formula  space group  case  functional  remark  result
Mg2LaPt2  P2/m  Sn substituting for Mg, 1 in 12  DFT-PBEsol  -  density of states within about 0.4 eV of the Fermi energy 0.539 states/eV per atom
CsNaCdO2  C2/c  -  DFT-PBEsol  -  E_form -1.21 eV atom⁻¹
B2 VRu  -  Mn_V, on 1 of 16 sublattice sites  DFT-PBEsol  -  substitution energy E_sub -0.03 eV
RbHS  P21/m  (010) surface, 10.1 Å film  hybrid DFT (HSE06)  -  calculated Eg (direct) 3.921 eV
Ti2MoGa2  P4/mbm  -  r²SCAN+SOC  -  calculated Eg 0.00 eV
Ga3BN2P2  P3m1  (11-20) surface, 8.3 Å film  DFT (r2SCAN)  -  nearest-neighbor distance averaged over all atoms 1.868 angstrom; distance between the top and bottom atomic planes of the slab 8.127 angstrom; shortest interatomic contact 1.400 angstrom
Pd3PtAu2Zn2  I4mm  -  hybrid DFT (HSE06)  doubtful: it includes the strain energy of another functional's geometry  E_form -0.47 eV atom⁻¹
Rh4GaAl3  P4/mmm  Au_Rh, on 1 of 16 sublattice sites  DFT (r2SCAN)  -  cell length a 4.235 angstrom; unit cell dimension c 5.999 angstrom; average distance from the impurity site to the 8 nearest atoms 2.657 angstrom; ΔV/V (per-atom volumes) 1.310 %